- gaseous ScHCl2⁺, doublet, rearranged, cation of: dichlorohydridoscandium: ωB97X-D3(BJ) d(Sc–H) 2.950 Å, closest Sc-Cl distance 2.241 Å